1. trigonal BiRh2Ba3O9 (P-3m1, trigonal), neutral interstitial oxygen, cell size N_atoms = 30: HSE (remark: doubtful: the moment doesn't fit the electron count, so bands are partly filled on this k-mesh) calculated gap between filled and empty levels 0.000 eV, net spin moment of the cell 5.5 μB, largest spin moment on one atom 0.851 μB
2. monoclinic Ga3AlPt2Sr2Si2 (C2, monoclinic): SG4 energy of formation -0.71 eV per atom
3. rhombohedral LiF2H (R-3m, rhombohedral), neutral fluorine-site vacancy, cell size N_atoms = 32: MS2 net spin moment of the cell 1 μB, largest spin moment on one atom 0.220 μB
4. orthorhombic In3Sc4Mg (Pmma, orthorhombic), tantalum on the scandium site (site 2 of 2), 1-in-16 replacement: r²SCAN lattice constant a 10.24 Å, lattice constant b 6.456 Å, lattice constant c 5.332 Å, mean distance from the doped site to its 12 nearest neighbours 3.107 Å, change in volume per atom -1.305 %
5. Cd3SSeTe (P63mc), Br substituting for S, 1 in 6: HSE substitution energy 0.72 eV
6. Ba4N2HBr (R-3m), (11-20) surface, 4.0 Å film: HISS (remark: doubtful: it includes the strain energy of another functional's geometry) surface energy 0.26 J/m²
7. monoclinic Ge2Sb2SeTe4 (Cm, monoclinic), lead on the antimony site (next to 2 Se and 4 Te), 1-in-8 replacement: r²SCAN (remark: doubtful) substitution energy -0.65 eV
8. rhombohedral MgSr5 (R32, rhombohedral), (10-10)-oriented surface, film 6.0 angstroms in thickness: GGA-PBEsol calculated band gap 0.00 eV
9. FeCoPt4Ni4 (P4mm), (110) surface, 7.5 Å film: GGA-PBEsol surface energy 2.44 J/m²
10. tetragonal Pt3Co2 (I4/mmm, tetragonal), (110)-oriented surface, film 5.7 angstroms in thickness: HSE12s (remark: doubtful: it includes the strain energy of another functional's geometry) surface energy 1.91 J/m²
11. Co, (0001)-oriented film, thickness ~10 Å, Rh replacing the outermost Co atoms: GGA-PBEsol calculated band gap 0.00 eV
12. tetragonal LaCaSe2 (P4/mmm, tetragonal), neutral calcium-on-lanthanum antisite, cell size N_atoms = 32: SG4 density of states within about 0.4 eV of the Fermi level 0.338 states/eV per atom